DFT results

According to r2SCAN meta-GGA, Fe2RuZnC (space group P4/mmm) has a nearest neighbours (Fe–C) of 1.91 Å, a nearest neighbours (Ru–C) of 2.00 Å and a nearest neighbours (Ru–Zn) of 2.70 Å.